Ag1 Cl1 F6 K2 (#2) by HSE06 → calculated min. direct gap 2.62 eV, calculated E_g^SOC 2.54 eV
C11H17ClPd (P-1) by HSE06 → calculated min. direct gap 4.28 eV, calculated E_g^SOC 4.22 eV
RbCdCl2F (P4/mmm) by HSE06 → calculated min. direct gap 4.81 eV, calculated E_g^SOC 3.93 eV
Ba1 Mo1 Np1 O6 (#149) by HSE06 → calculated min. direct gap 2.40 eV
Ag1 H1 O6 P2 (#15) by HSE06 → calculated min. direct gap 4.33 eV, calculated E_g^SOC 4.01 eV
Au2 Cs3 Na1 P2 (#6) by HSE06 → calculated min. direct gap 1.35 eV, calculated E_g^SOC 1.23 eV, calculated spin-orbit-corrected direct band-gap energy 1.31 eV
Al1 In1 O6 W1 (#163) by HSE06 → calculated min. direct gap 4.31 eV, calculated E_g^SOC 4.04 eV, calculated spin-orbit-corrected direct band-gap energy 4.29 eV
Na3LiNp2S6 (C2/m) by r²SCAN → calculated min. direct gap 1.19 eV, calculated E_g^SOC 0.99 eV
Pa1 S6 Sb2 Tl2 (#12) by HSE06 → calculated min. direct gap 1.70 eV
SrHfSiO5 (C2/c) by HSE06 → calculated min. direct gap 6.52 eV, calculated E_g^SOC 6.45 eV, calculated spin-orbit-corrected direct band-gap energy 6.50 eV
Cd1 Hf1 K2 S4 (#10) by HSE06 → calculated min. direct gap 2.05 eV, calculated E_g^SOC 1.92 eV, calculated spin-orbit-corrected direct band-gap energy 2.05 eV
As2 Fr4 Hg1 (#166) by r2SCAN+rVV10 → calculated min. direct gap 0.81 eV, calculated E_g^SOC 0.48 eV, calculated spin-orbit-corrected direct band-gap energy 0.70 eV
C5H6Br2N2 (Cmce) by HSE06 → calculated min. direct gap 3.86 eV, calculated E_g^SOC 3.80 eV
Ca2 I1 N1 (#194) by HSE06 → calculated min. direct gap 3.45 eV, calculated E_g^SOC 3.23 eV, calculated spin-orbit-corrected direct band-gap energy 3.26 eV
Li2 Sn1 Te4 U1 (#10) by HSE06 → calculated min. direct gap 0.82 eV
Br6 Ca1 Np1 Rb1 (#163) by HSE06 → calculated min. direct gap 3.83 eV
Br6 Pu1 Rb1 Sr1 (#163) by HSE06 → calculated min. direct gap 3.57 eV
C1 La2 N2 O2 (#164) by HSE06 → calculated min. direct gap 5.08 eV, calculated E_g^SOC 5.07 eV
SrZnMnSe3 (Cmcm) by HSE06 → calculated min. direct gap 2.63 eV
Eu1 Ge1 O6 Ru1 (#149) by r²SCAN → calculated min. direct gap 0.36 eV
Na2SO4 (Pnma) by HSE06 → calculated min. direct gap 7.23 eV, calculated E_g^SOC 7.19 eV
Am1 Cu2 La1 O6 Sr1 (#107) by HSE06 → calculated min. direct gap 2.45 eV
Ba1 F8 Pd2 (#12) by HSE06 → calculated min. direct gap 3.23 eV
C4H3N2O3PZn (P21/c) by r2SCAN+rVV10 → calculated min. direct gap 2.87 eV
La2GeRuO8 (C2) by HSE06 → calculated min. direct gap 2.05 eV
Br6 Hg1 Rb2 Se1 (#139) by HSE06 → calculated min. direct gap 1.87 eV, calculated E_g^SOC 1.78 eV, calculated spin-orbit-corrected direct band-gap energy 1.89 eV
Sr6Au2N3Cl (P-3m1) by HSE06 → calculated min. direct gap 1.29 eV, calculated E_g^SOC 1.18 eV, calculated spin-orbit-corrected direct band-gap energy 1.18 eV
HgSO4·3H2O (#9) by r2SCAN+rVV10 → calculated min. direct gap 3.33 eV, calculated E_g^SOC 3.12 eV
GeF2 (C2/c) by HSE06 → calculated min. direct gap 5.04 eV, calculated E_g^SOC 5.00 eV
C11H12O4 (#9) by HSE06 → calculated min. direct gap 4.60 eV, calculated E_g^SOC 4.60 eV
Cu2 K1 Rb3 Sb2 (#6) by HSE06 → calculated min. direct gap 1.87 eV, calculated E_g^SOC 1.82 eV, calculated spin-orbit-corrected direct band-gap energy 1.86 eV
Na2CoAuH6 (P-3m1) by HSE06 → calculated min. direct gap 2.32 eV, calculated E_g^SOC 1.82 eV, calculated spin-orbit-corrected direct band-gap energy 2.22 eV